DFT results

Mo12Si23V (P1); r²SCAN (remark: the magnetic order is undecided); largest atomic moment 1.23 μB; magnetisation 0.03 T; size of the spin polarisation at Fermi level 66 %; lead of parallel spins over the best other order 0.0 meV per magnetic atom
CuGd3O6 (Cmc2_1), (2 0 1) surface plane; r²SCAN (remark: may be polar); surface energy 1.12 J/m2